Computed values

When the point defect Cd_Si in elemental silicon-I (charge 0, spin 1, about C3v symmetry, nucleus: Si with 4 Si at 2.36 Å, 3.73 Å from the atom with the most spin, mean of 6 alike) is calculated with PBEsol on HSE06 geometries (remark: the ground state is unsure; the isotropic part lacks core polarization), the isotropic part of the ²⁹Si hyperfine tensor is -7.24 MHz and the silicon-29 dipolar hyperfine coupling constant (A∥ − A_iso)/2 is -2.14 MHz.